First-principles data

Calculations on ordered In0.8Ga0.2As(100) in I-4 (film thickness 19.0 Å) with r²SCAN yield an electron affinity χ of 3.8 eV. With r2SCAN+SOC, we obtain for W substituting for Nb (site 1 of 5) in Nb14ZnSn in P4/mmm (1 out of 28) a substitutional energy of -0.1 eV.